YZrN₂ (space group R-3m)
functional: anisotropic Eliashberg theory in r²SCAN
anisotropic Eliashberg Tc (r2SCAN): 2.0 K

SmPtSi (space group I41md)
functional: r²SCAN
formation enthalpy: -1.27 eV atom⁻¹

FeAl₃ (212) (space group P4₂/mnm), treated as non-magnetic
functional: r²SCAN
remark: may be polar
γ_surf: 1.96 J/m2

Hg₃BeTe₄ (space group P-43m)
functional: r²SCAN+rVV10
formation enthalpy: -0.21 eV atom⁻¹

Mo₂MnB₂ (210) (space group P4/mbm)
functional: r²SCAN
γ_surf: 3.23 J/m2

Ag2BeGeO4 (space group I-4)
functional: derived from AMSET without the carriers' screening of phonons (r²SCAN's bands fitted to HSE06's, with spin-orbit coupling), and from the phonons' Boltzmann equation (r²SCAN)
dimensionless figure of merit at 300 K, optimised over hole concentration, using the computed phonon thermal conductivity: 0.068

TiNiZn₃ (space group Pm-3m)
functional: r²SCAN
net magnetization: 0.00 μB per atom

Mo2O3 (space group R-3c)
functional: r²SCAN+U
formation enthalpy: -1.93 eV atom⁻¹